{"formula": "reaction Cu(cod)* → Cu(cyclo[CH2CH2CHCHCH2CHCHCH])* + H* on Al/Cu-terminated η2-CuAl(001) (axes b < c < a)", "case": "cod: 1,5-cyclooctadiene", "xc": "rev-vdW-DF2", "remark": "the barrier may be too low, as DFT didn't follow the whole path", "breaking C-H bond distance at the TS [Å]": 1.47, "rigid-slab imaginary frequency at the first-order saddle point, given as a positive number [cm^-1]": 987, "total net Bader charge of the adsorbed species in the TS geometry [e]": -1.14, "ΔZPE‡ (forward) [eV]": -0.17}
{"formula": "the reaction Ru(cod)(CO)3* → Ru(cyclo[CCH2CH2CHCHCH2CH2CH])(CO)3* + H* on Ru(0001) precovered with 7.5 CO per nm²", "case": "1.59 nm² cell, cod: 1,5-cyclooctadiene", "xc": "rev-vdW-DF2", "breaking C-H bond distance at the TS [Å]": 1.55, "rigid-slab imaginary frequency at the first-order saddle point, given as a positive number [cm^-1]": 430, "total net Bader charge of the adsorbed species in the TS geometry [e]": -0.80, "ΔZPE‡ (forward) [eV]": -0.18}
{"formula": "reaction Ru(EtCp)2* → Ru(cyclo[C(CH2CH2)CHCHCHCH])(EtCp)* + H* on Al/Ru-terminated RuAl(110)", "xc": "rev-vdW-DF2", "breaking C-H bond distance at the TS [Å]": 1.61, "rigid-slab imaginary frequency at the first-order saddle point, given as a positive number [cm^-1]": 769, "total net Bader charge of the adsorbed species in the TS geometry [e]": -0.33, "ΔZPE‡ (forward) [eV]": -0.16}
{"formula": "dissociation of adsorbed C2H6 into C2H5* and H* on Si-terminated Mo5Si3(110)", "xc": "rev-vdW-DF2", "remark": "the barrier may be too low, as DFT didn't follow the whole path", "breaking C-H bond distance at the TS [Å]": 1.69, "rigid-slab imaginary frequency at the first-order saddle point, given as a positive number [cm^-1]": 246, "total net Bader charge of the adsorbed species in the TS geometry [e]": -0.43, "ΔZPE‡ (forward) [eV]": -0.12}
{"formula": "reaction MoH2(EtCp)2* → MoH2(cyclo[C(CH2CH2)CHCHCHCH])(EtCp)* + H* on Mo(110) precovered with 9.1 H per nm²", "case": "1.75 nm² cell", "xc": "rev-vdW-DF2", "breaking C-H bond distance at the TS [Å]": 1.55, "rigid-slab imaginary frequency at the first-order saddle point, given as a positive number [cm^-1]": 1015, "total net Bader charge of the adsorbed species in the TS geometry [e]": -1.64, "ΔZPE‡ (forward) [eV]": -0.15}
{"formula": "the reaction Rh(acac)3* → Rh(CH3C(O)CHC(CH2)O)(acac)2* + H* on Rh(211) precovered with 0.6 CH3 per nm²", "case": "1.78 nm² cell, acac: acetylacetonate", "xc": "rev-vdW-DF2", "breaking C-H bond distance at the TS [Å]": 1.43, "rigid-slab imaginary frequency at the first-order saddle point, given as a positive number [cm^-1]": 684, "total net Bader charge of the adsorbed species in the TS geometry [e]": -0.52, "ΔZPE‡ (forward) [eV]": -0.20}
{"formula": "reaction cyclo[CH2CH2CHCHCH]* → CpH* + H* on Al-terminated D023-ZrAl3(110)", "xc": "rev-vdW-DF2", "breaking C-H bond distance at the TS [Å]": 1.65, "rigid-slab imaginary frequency at the first-order saddle point, given as a positive number [cm^-1]": 821, "total net Bader charge of the adsorbed species in the TS geometry [e]": -0.94, "ΔZPE‡ (forward) [eV]": -0.19}
{"formula": "the reaction Co(tmeda)Cl2* → Co(CH3N(CH3)CH2CHN(CH3)CH3)Cl2* + H* on Si-terminated CoSi2(111) precovered with 8.1 H per nm²", "case": "1.49 nm² cell, tmeda: tetramethylethylenediamine", "xc": "rev-vdW-DF2", "remark": "the layer has a lower arrangement that the search missed; the barrier may be too low, as DFT didn't follow the whole path", "breaking C-H bond distance at the TS [Å]": 1.76, "rigid-slab imaginary frequency at the first-order saddle point, given as a positive number [cm^-1]": 582, "total net Bader charge of the adsorbed species in the TS geometry [e]": -0.98, "ΔZPE‡ (forward) [eV]": -0.21}
{"formula": "reaction CH2CHCH* + O* → CHCHCH* + OH* on the Pt(111) surface", "xc": "rev-vdW-DF2", "breaking C-H bond distance at the TS [Å]": 1.26, "length of the forming H-O bond in the transition state [Å]": 1.37, "rigid-slab imaginary frequency at the first-order saddle point, given as a positive number [cm^-1]": 946, "total net Bader charge of the adsorbed species in the TS geometry [e]": -0.59, "ΔZPE‡ (forward) [eV]": -0.13}
{"formula": "reaction Ni(EtCp)2* → Ni(cyclo[C(CHCH3)CHCHCHCH])(EtCp)* + H* on Ni/Si-terminated NiSi(111) precovered with 7.8 Ni per nm²", "case": "1.54 nm² cell", "xc": "rev-vdW-DF2", "breaking C-H bond distance at the TS [Å]": 1.96, "rigid-slab imaginary frequency at the first-order saddle point, given as a positive number [cm^-1]": 391, "total net Bader charge of the adsorbed species in the TS geometry [e]": -0.17, "ΔZPE‡ (forward) [eV]": -0.15}
{"formula": "the reaction CH3CH(CH3)O* → CH3CH(CH2)O* + H* on Si/Ti-terminated Ti5Si3(0001)", "xc": "rev-vdW-DF2", "remark": "the program warned about an electronic state; further bonds break past the saddle", "breaking C-H bond distance at the TS [Å]": 1.68, "rigid-slab imaginary frequency at the first-order saddle point, given as a positive number [cm^-1]": 666, "total net Bader charge of the adsorbed species in the TS geometry [e]": -1.30, "ΔZPE‡ (forward) [eV]": -0.17}
{"formula": "cyclo[C(CHCH2)CCCHCH]* ⟶ cyclo[C(CHCH)CCCHCH]* + H* on NiAl(100) with Al termination", "xc": "rev-vdW-DF2", "breaking C-H bond distance at the TS [Å]": 1.58, "rigid-slab imaginary frequency at the first-order saddle point, given as a positive number [cm^-1]": 896, "total net Bader charge of the adsorbed species in the TS geometry [e]": -3.36, "ΔZPE‡ (forward) [eV]": -0.14}
{"formula": "the reaction Ir(EtCp)(chd)* + O* → Ir(cyclo[C(CH2CH2)CHCHCHCH])(chd)* + OH* on Ir(100)", "case": "chd: 1,3-cyclohexadiene", "xc": "rev-vdW-DF2", "breaking C-H bond distance at the TS [Å]": 1.37, "length of the forming H-O bond in the transition state [Å]": 1.35, "rigid-slab imaginary frequency at the first-order saddle point, given as a positive number [cm^-1]": 1506, "total net Bader charge of the adsorbed species in the TS geometry [e]": -0.54, "ΔZPE‡ (forward) [eV]": -0.22}
{"formula": "the reaction Ni(CH2CHCH2)2* → Ni(CH2CHCH2)(CH2CHCH)* + H* on Si-terminated NiSi2(111) precovered with 5.2 CH2CHCH2 per nm²", "case": "1.15 nm² cell", "xc": "rev-vdW-DF2", "remark": "the layer has a lower arrangement that the search missed; the layer rearranges into a higher form than its reference, and a lower one may exist; the search may have missed a lower arrangement of the layer", "breaking C-H bond distance at the TS [Å]": 1.68, "rigid-slab imaginary frequency at the first-order saddle point, given as a positive number [cm^-1]": 845, "total net Bader charge of the adsorbed species in the TS geometry [e]": -1.41, "ΔZPE‡ (forward) [eV]": -0.12}